formula & space group & functional & remark & ΔH$_{mix}$ relative to Mn$_3$Fe$_2$Ge$_3$ (P63/mcm) and Mn$_3$Co$_2$Ge$_3$ (P63/mcm) [meV atom⁻¹] \\
\hline
Mn$_6$FeCo$_3$Ge$_6$ & P312, No. 149 & r²SCAN & doubtful: it includes the strain energy of another functional's geometry & 4.824 \\